First-principles data

* HfO<sub>2</sub> in Pca2<sub>1</sub>, orthorhombic, fluorine incorporated on the oxygen sublattice neighboring a hydrogen interstitial, charge -2, at a 3-fold site of O, C1 symmetry, local vibrational mode: the highest of 3: HSE06 at r2SCAN's lattice harmonic wavenumber for a supercell of 96 lattice sites with single-k-point sampling 1729 1/cm
* amorphous SiO<sub>2</sub> slab bearing 4.1 OH per square nanometer of surface, band of the bend of CH bonded to two C and Hf (the 2nd highest in wavenumber of 6 such; one mode per cell) at the reacting site before the step O-H* + (O)2Hf(C5H5)(NMe2)* → (O)3Hf(C5H5)* + HNMe2 (earlier: HfCp(NMe2)3 binds at O-H and loses NMe2 as HNMe2, then the grafted group loses NMe2 as HNMe2 to another O-H), 1.5 nm² cell: r2SCAN+rVV10 (remark: such values missed their lab check in r2SCAN+rVV10; one small patch, and a learned potential made the glass) vibrational frequency in the harmonic approximation 1280 1/cm, harmonic frequency of the deuterated isotopologue (D replacing H) 1004 1/cm